Calculated properties

According to rVV10, SnGe2Sb2Te6 in Cm has an electronic density of states near the Fermi level (within about 0.4 eV) of 0.214 states/eV per atom.

At the LDA level, HgCdTm4S8 in F-43m (remark: doubtful) shows an electronic density of states near the Fermi level (within about 0.4 eV) of 2.089 states/eV per atom and a spin polarization ratio near the Fermi energy of -90.62 %.

At the TPSS level, a P substitutional on Sn (next to 4 Si) in Si3GeSn2 in P3m1 (x_P = 25%) (remark: doubtful) shows an electronic density of states near the Fermi level (within about 0.4 eV) of 0.151 states/eV per atom.

According to GGA-PBEsol, hcp zinc in P63/mmc has an electronic density of states near the Fermi level (within about 0.4 eV) of 0.182 states/eV per atom.

At the GGA-PBEsol level, a B substitutional on Ga in Al2Ga in P-3m1 (1 out of 9) (remark: doubtful) shows an electronic density of states near the Fermi level (within about 0.4 eV) of 0.341 states/eV per atom.

At the GGA-PBE level, Al4ZrBaSi4 in P2/m (remark: doubtful: the k-mesh, or the interpolation on it, may be too coarse) shows an electronic density of states near the Fermi level (within about 0.4 eV) of 0.366 states/eV per atom.

At the GGA-PBEsol level, a Cl substitutional on S (next to 2 Hf and 1 Sn) in a sheet of SnHfS4 (x_Cl = 12.5%) shows an electronic density of states near the Fermi level (within about 0.4 eV) of 0.159 states/eV per atom.

According to GGA-PBE, a Mn substitutional on Ni in CsCl-type GaNi (1 out of 16) has an electronic density of states near the Fermi level (within about 0.4 eV) of 0.509 states/eV per atom, a spin polarization ratio near the Fermi energy of -1.05 % and a maximum atom-resolved spin moment of 1.810 μB.

At the GFN1-xTB (tight binding) level, an As substitutional on S (site 2 of 5) in Ti3S5Se in P3m1 (1 out of 20) (remark: doubtful: it relaxed to a cell whose proportions differ from the given one's by over 8%) shows an electronic density of states near the Fermi level (within about 0.4 eV) of 0.789 states/eV per atom.

According to r²SCAN, a P substitutional on C in rock-salt vanadium carbide in Fm-3m (1 out of 16) has an electronic density of states near the Fermi level (within about 0.4 eV) of 0.499 states/eV per atom.

At the r²SCAN level, an As substitutional on Te (site 1 of 2) in Zr2SSeTe2 in P3m1 (1 out of 8) shows an electronic density of states near the Fermi level (within about 0.4 eV) of 0.269 states/eV per atom.

At the PBE+D4 level, a Cu substitutional on Li in GaLiAu in F-43m (x_Cu = 25%) shows an electronic density of states near the Fermi level (within about 0.4 eV) of 0.410 states/eV per atom.